[DFT (r2SCAN)] ScTiNi2Sn2 (R3m): CIE L* = 76, colour parameter a* = -2, CIELAB b* = 1, C*ab = 2
[DFT (r2SCAN)] nickel tin antimonide Ni₂SnSb (P6̄m2): computed band gap with SOC = 0.00 eV
[r²SCAN+rVV10 shifted to the HSE06 gap] Rb2K2BeAs2 (R-3m): long-wavelength refractive index = 2.18, ε_inf = 4.77, refractive index at a wavelength of 589 nm = 2.53, birefringence in the long-wavelength limit = 0.319, double refraction for 589 nm light = 0.527, threshold energy for direct absorption of 1 per micrometer = 2.32 eV
[DFT (r2SCAN)] lanthanum nickel aluminum germanide La₂NiAl₇Ge₄ (P4̄2₁m): ΔEf = -0.51 eV atom⁻¹
[DFT (r2SCAN)] ordered RuGe₀.₂Si₀.₈ (P4/mmm): bare conduction-electron plasma energy Ep = 5.61 eV, lowest unscreened intraband plasma energy over electric-field directions = 5.16 eV, lowest plasmon energy ħω_pl = 23.72 eV, αs (opaque sample) = 47 %, visible light transmittance of a 10 nm film = 33 %, width of the photon-energy range with hyperbolic dispersion = 0.00 eV
[DFT (r2SCAN)] Bi1 O8 P2 Tl3 (P3̄m1): volume = 16.7 A^3/atom
[DFT (r2SCAN)] Ti4CuC2 (Cmcm): 3d-projected electron count per Ti site in the occupied bands = 2.8, band center ε_3d − EF of occupied Ti states = -2.05 eV, 3d-projected electron count per Cu site in the occupied bands = 9.6, band center ε_3d − EF of occupied Cu states = -3.63 eV, 2p-projected electron count per C site in the occupied bands = 3.4, band center ε_2p − EF of occupied C states = -3.16 eV
[DFT (r2SCAN)] Ca₃(BO₃)₂ (tricalcium diborate) (Pnnm): elastic tensor component C11 = 191 GPa, elastic tensor component C12 = 69.1 GPa, elastic tensor component C13 = 78.4 GPa, elastic tensor component C22 = 167 GPa, elastic tensor component C23 = 49.2 GPa, elastic tensor component C33 = 173 GPa
[r²SCAN+U] magnesium niobium vanadium oxide MgNb₄VO₁₂ (P1): elastic tensor component C24 = 10.9 GPa, elastic tensor component C25 = 5.8 GPa, elastic tensor component C26 = -6.6 GPa, elastic tensor component C34 = -7.3 GPa, elastic tensor component C35 = -10.5 GPa, elastic tensor component C36 = -0.8 GPa
[DFT (r2SCAN)] RbCuF5 (P4/mmm): net magnetization = 0.00 Bohr magnetons per atom
[r²SCAN+rVV10] C₁₁H₁₃FN₂O₅ (P1̄): nearest-neighbour C–N distance = 1.37 Å
[DFT (r2SCAN)] B2 Ca1 O6 Sc1 (R3̄): volume dependence of the magnetic moment, ∂ln m/∂ln V = 0.13, bulk modulus = 105 GPa